- oxygen vacancy, amorphous InGaZnO4, 270 K/ps cooling, simulation cell of 168 atoms, sample ID 5: HSE06 + transition-state theory with r²SCAN prefactors (remark: a learned potential made the glass; not checked against measurements; corrected for the glass's own relaxation; a lower path may be missing) common logarithm of the defect's diffusion coefficient in cm² s⁻¹, charge state +2, 100 °C -15.8, common logarithm of the defect's diffusion coefficient in cm² s⁻¹, charge state +2, 200 °C -13.0, common logarithm of the defect's diffusion coefficient in cm² s⁻¹, charge state +2, 300 °C -11.2, common logarithm of the defect's diffusion coefficient in cm² s⁻¹, charge state +2, 400 °C -10.0